{"compound": "CdI2-type SnSe2", "system": "at 600 K", "method": "r2SCAN+rVV10", "median phonon group velocity (heat-carrying modes, minimum-κ direction) [km s⁻¹]": 1.3, "median lifetime of heat-carrying phonons along the direction of lowest thermal conductivity [ps]": 37}
{"compound": "Au2GeS3", "space_group": "Cmc21", "method": "r2SCAN+rVV10 and r2SCAN", "single-crystal elastic constant C11 [GPa]": 20.8, "single-crystal elastic constant C12 [GPa]": 17.6, "single-crystal elastic constant C13 [GPa]": 18.5, "single-crystal elastic constant C22 [GPa]": 61.4, "single-crystal elastic constant C23 [GPa]": 33.5, "single-crystal elastic constant C33 [GPa]": 51.6}
{"compound": "Ag3CuIn4Te8 (silver copper indium telluride)", "space_group": "No. 81", "method": "HSE06 + spin-orbit coupling", "a-axis Seebeck coefficient α_a (undoped, T = 600 K) [uV/K]": -432, "a-axis Seebeck coefficient α_a (undoped, T = 900 K) [uV/K]": -283, "thermoelectric power of the undoped crystal parallel to the c axis at 600 K [uV/K]": -428, "thermoelectric power of the undoped crystal parallel to the c axis at 900 K [uV/K]": -283}
{"compound": "tetragonal BiOI", "space_group": "No. 129", "method": "HSE06", "high-frequency relative permittivity": 6.72, "index of refraction (n)": 2.59, "optical anisotropy Δn": 0.416, "below-gap reflectance": 0.196, "electronic polarizability [Å³ per formula unit]": 11.5}